formula  space group  system  theory  adsorption energy ΔE_F calculated with HSE06+D4 [eV]
tetragonal barium dioxide(001) slab  I4/mmm  -  the study of adsorption in HSE06+D4 (starting from r2SCAN's structures)  0.689
paraelectric barium aluminum oxide(0001) slab  -  -  the study of adsorption in HSE06+D4 (starting from r2SCAN's structures)  -0.936
Ba6Y2Al4O15(013) slab  P2/c  -  the study of adsorption in HSE06+D4 (starting from r2SCAN's structures)  -0.955
SrLa2O4(001) slab  Pnma  -  the study of adsorption in HSE06+D4 (starting from r2SCAN's structures)  0.654
Sr3CaO4  Cmmm  (201) surface  the study of adsorption in HSE06+D4 (starting from r2SCAN's structures)  0.738
SrCa3O4(021) slab  Cmmm  -  the study of adsorption in HSE06+D4 (starting from r2SCAN's structures)  0.932
LuZnGaO4(100) slab  C2/m  -  the study of adsorption in HSE06+D4 (starting from r2SCAN's structures)  2.227
SrCa5O6  C2/m  (131) surface  the study of adsorption in HSE06+D4 (starting from r2SCAN's structures)  0.953
B1 baria(100) slab  -  -  the study of adsorption in HSE06+D4 (starting from r2SCAN's structures)  0.575
rock-salt burnt lime(100) slab  Fm-3m  -  the study of adsorption in HSE06+D4 (starting from r2SCAN's structures)  1.119